- Pd4Au2Bi3 [C2/m]: r²SCAN electrons per atom (filled shells, Pd 4d) 9.4, band centre from the Fermi level (filled shells, Pd 4d) -2.94 eV, electrons per atom (filled shells, Au 5d) 9.7, band centre from the Fermi level (filled shells, Au 5d) -4.31 eV, electrons per atom (filled shells, Bi 6s) 1.8, band centre from the Fermi level (filled shells, Bi 6s) -11.14 eV